1. FeLa3Sb in P4mm, #99: optB88-vdW D(E) averaged from about 0.2 eV below to about 0.2 eV above EF 0.855 states/eV per atom
2. Si5C3 in R3m, #160, +2% [0001] uniaxial strain: DFT-r2SCAN D(E) averaged from about 0.2 eV below to about 0.2 eV above EF 0.163 states/eV per atom, axial stress under uniaxial loading (tensile positive) 8.226 GPa
3. AgCsAsCl6 in C2, #5, +1% [001] uniaxial strain: SCAN+rVV10 (remark: doubtful: the average over energy may be far from the value at the Fermi level itself, and can even change the other way) D(E) averaged from about 0.2 eV below to about 0.2 eV above EF 0.583 states/eV per atom
4. ZnAl in Cm, #8, lattice parameters set to AlCu values: DFT-HSE06 D(E) averaged from about 0.2 eV below to about 0.2 eV above EF 0.303 states/eV per atom